Calculated properties

cubic Pt$_7$Co [#225] was studied in PET-OMat-S (machine-learned potential), where its lowest optical phonon frequency at Γ (imaginary shown as negative) equals 60.40 cm⁻¹.